Computed values

r²SCAN gives ordered Hf$_{2.5}$Ti$_{0.5}$Rh$_2$ in P4/mmm, #123 a density of states within about 0.2 eV of the Fermi level of 0.767 states/eV per atom.

AM05 gives BiIn$_2$Cu in R3m, #160 (P = 6 GPa) a density of states within about 0.2 eV of the Fermi level of 0.416 states/eV per atom and a mean Fermi velocity of 9.462 10⁵ m/s.

LDA (VWN) gives Tl$_6$YLu in P4/mmm, #123 a density of states within about 0.2 eV of the Fermi level of 0.488 states/eV per atom.

HSE predicts that Pd$_2$PtGe$_4$ in R-3m, #166 has a density of states within about 0.2 eV of the Fermi level of 0.288 states/eV per atom.

SOGGA11 predicts that SnCuNi$_2$ in Fm-3m, #225 (under uniaxial strain of +3% in the [110] direction) has a density of states within about 0.2 eV of the Fermi level of 0.654 states/eV per atom, a mean Fermi velocity of 5.149 10⁵ m/s, an energy relative to the unstrained cell of 0.640 meV/atom and a uniaxial stress, positive in tension of 0.619 GPa.

LDA predicts that cubic TiC has a density of states within about 0.2 eV of the Fermi level of 0.148 states/eV per atom.

GGA-PBEsol gives Pd$_7$V in I4/mmm, #139 (biaxially strained by +2% in the (110) plane) (remark: doubtful: the average over energy may be far from the value at the Fermi level itself, and can even change the other way) a density of states within about 0.2 eV of the Fermi level of 1.079 states/eV per atom.

WC gives CuSrO$_2$ in Cmcm, #63 (P = 10 GPa) a density of states within about 0.2 eV of the Fermi level of 0.165 states/eV per atom.

GGA-PBEsol gives Ni$_3$Ge in Fm-3m, #225 a density of states within about 0.2 eV of the Fermi level of 0.687 states/eV per atom and a mean Fermi velocity of 4.490 10⁵ m/s.

r2SCAN+SOC predicts that Hf4Ru5In in P4/mmm has a density of states within about 0.2 eV of the Fermi level of 0.209 states/eV per atom.

r²SCAN gives Ir$_3$PtZr$_2$Si$_4$ in P-4m2, #115 (cell parameters taken from Zr$_2$PtNi$_3$Si$_4$) a density of states within about 0.2 eV of the Fermi level of 0.331 states/eV per atom, a shear modulus (Hill average) of 84.58 GPa, a Young's modulus (Hill average) of 234.9 GPa, an elastic constant C11 of 429.9 GPa, an elastic constant C12 of 281.1 GPa and an elastic constant C13 of 318.2 GPa.

TM predicts that NiPtGeSi in P4mm, #99 has a density of states within about 0.2 eV of the Fermi level of 0.254 states/eV per atom and a mean Fermi velocity of 5.999 10⁵ m/s.